Computed values

PBEsol run on MgZr4Cu (P4/mmm), (110) surface, 8.8 Å film finished: surface energy = 1.71 J/m2
r2SCAN+D3(BJ)-ATM run on strontium lanthanum oxide SrLaO4 (Cm), (010) facet, 8.1 Å thick film finished: density of states within about 0.2 eV of the Fermi level = 1.140 states/eV per atom
LDA run on niobium cobalt germanide NbCoGe (Pnma) finished: calculated band gap = 0.00 eV
PBEsol run on TiSn2S6, sheet finished: electron affinity = 6.26 eV